First-principles data

- BiMnO₅P (P2₁/c): r2SCAN+U shifted to the HSE06 gap optical absorption edge at 1 μm⁻¹ (direct transitions only) 4.28 eV, calculated excess of the optical onset over the energy gap 0.15 eV, optical absorption edge at 10 μm⁻¹ (direct transitions only) 5.63 eV, 589 nm absorption coefficient due to k-conserving transitions 0.00 per μm, theoretical maximum power conversion efficiency of a 0.5 μm thick solar cell from direct absorption 0.0 %
- Be₃Cd₄O₁₂SeSi₃ (P4̄3n): r²SCAN elastic tensor component C11 171 GPa, elastic tensor component C12 98.2 GPa, elastic tensor component C44 49.9 GPa
- Al₃Ca₂Ni₂ (C2/m): r²SCAN reflectivity at 450 nm 48 %, reflectivity at 550 nm 50 %, reflectivity at 633 nm 52 %, reflectivity at 650 nm 53 %
- RbNiAsF6 (P3): r2SCAN+U m*_DOS (electrons) 12 m_0, conduction band effective density of states Nc at 300 K 1.1e+21 cm⁻³, CB1–CB2 separation within the CBM spin channel 0.08 eV, separation between Ec↑ and Ec↓ 0.79 eV, hole effective mass 13 m_0, density of states effective mass of holes 13 m_0